Calculated properties

PtCs2Xe2 [#122] by r2SCAN+rVV10 -> magnetization M 0.00 μ_B/atom
LaNa3I3Br3 [#8] by r2SCAN+rVV10 -> magnetization M 0.00 μ_B/atom
AlLiK2P2 [#115] by r2SCANh -> magnetization M 0.00 μ_B/atom
U9B2N9 [#65] by DFT-r2SCAN -> magnetization M 0.00 μ_B/atom
barium bismuth oxide [#87] by r2SCAN+rVV10 -> magnetization M 0.00 μ_B/atom
samarium ditelluride [#129] by r2SCAN+rVV10 (remark: 4f moments left out) -> magnetization M 0.00 μ_B/atom
BiCs3Te4 [#36] by DFT-PBE -> magnetization M 0.00 μ_B/atom
Ag15Mn2O3 [#164] by DFT-r2SCAN -> magnetization M 0.00 μ_B/atom
AgSbCl6 [R-3] by DFT-r2SCAN -> magnetization M 0.00 μ_B/atom
Cd3Cu2P10 [#160] by DFT-PBE -> magnetization M 0.00 μ_B/atom
CuScLi2As2 [#156] by DFT-r2SCAN -> magnetization M 0.00 μ_B/atom
zinc hexafluorostannate [#148] by DFT-PBE -> magnetization M 0.00 μ_B/atom
lithium metaphosphate [#39] by DFT-r2SCAN -> magnetization M 0.00 μ_B/atom
V2CsO5 [#11] by DFT-r2SCAN -> magnetization M 0.12 μ_B/atom
SnAg4CaTe4 [#164] by HSEsol -> magnetization M 0.00 μ_B/atom
RbAuTe [Pmma] by DFT-r2SCAN -> magnetization M 0.00 μ_B/atom
TcCu2Br6 [#148] by r2SCAN+rVV10 -> magnetization M 0.00 μ_B/atom
PtYLiGe [#216] by DFT-PBE -> magnetization M 0.00 μ_B/atom
BeK2CsCl5 [#140] by r2SCAN+rVV10 -> magnetization M 0.00 μ_B/atom
Mn2Zn3F12 [#12] by r2SCAN+U+rVV10 (remark: the magnetic order is undecided) -> magnetization M 0.47 μ_B/atom
EuLiCl3 [#161] by r2SCAN+rVV10 -> magnetization M 1.40 μ_B/atom
CuLi5N2 [#71] by DFT-r2SCAN -> magnetization M 0.00 μ_B/atom
InFeSr2O5 [#62] by r2SCAN+U -> magnetization M 0.00 μ_B/atom
NiCoMn [#129] by DFT-r2SCAN -> magnetization M 2.09 μ_B/atom